Simulation summary

r²SCAN on HSE06 geometries gives the Ca-H pair (Ca_Ga–H_i) in wurtzite gallium nitride (charge +1, spin 1/2, about C1 symmetry, nucleus: Ga with 4 N at 1.93 to 1.96 Å, 1.96 Å from the atom with the most spin) (remark: the isotropic part lacks core polarization; in a test radical the isotropic part was over 25% off the all-electron value) an isotropic hf interaction constant a of ⁶⁹Ga of -90.0 MHz and a Ga-69 dipolar hyperfine constant A_dip (A∥ = A_iso + 2A_dip) of 2.60 MHz.

HSE06 predicts that Cu on Ga's site in zinc-blende GaP in F-43m (charge 0, spin 1, about C3v symmetry, nucleus: Ga with 4 P at 2.34 to 2.37 Å, 3.8 Å from the atom with the most spin, mean of 3 alike) (remark: sensitive to the k-mesh; rough, as it's sensitive to the k-mesh; the isotropic part lacks core polarization) has an isotropic hf interaction constant a of ⁶⁹Ga of 2.99 MHz and a Ga-69 dipolar hyperfine constant A_dip (A∥ = A_iso + 2A_dip) of 2.63 MHz.

r²SCAN on HSE06 geometries predicts that the C-Ga pair (C_Al–Ga_Al) in sapphire (alumina) (charge +3, spin 1, about C1 symmetry, nucleus: Ga with 5 O at 1.84 to 2.11 Å, part of the defect, 3.36 Å from the atom with the most spin) (remark: the isotropic part lacks core polarization; in a test radical the isotropic part was over 25% off the all-electron value) has an isotropic hf interaction constant a of ⁶⁹Ga of -5.96 MHz and a Ga-69 dipolar hyperfine constant A_dip (A∥ = A_iso + 2A_dip) of 0.35 MHz.

HSE06 predicts that Pd on the Ga site in β-gallium oxide in #12 (charge -1, spin 1, on the Ga site with 6 O at a mean 2.00 Å, about Cs symmetry, nucleus: Ga with 4 O at 1.84 Å, 3.29 Å from the atom with the most spin) (remark: the isotropic part lacks core polarization) has an isotropic hf interaction constant a of ⁶⁹Ga of -4.21 MHz and a Ga-69 dipolar hyperfine constant A_dip (A∥ = A_iso + 2A_dip) of -0.31 MHz.